Calculated properties

According to DFT-r2SCAN, Sn2Ge5C [P3m1] has a computed band gap of 0.00 eV.
According to MACE-MPA-0 (machine-learned potential), CrNbO4 (chromium niobate) [Cmmm] (under uniaxial strain of +2.25% in the [010] direction) has an energy relative to the unstrained cell of 5.176 meV/atom and a uniaxial stress, positive in tension of 6.345 GPa.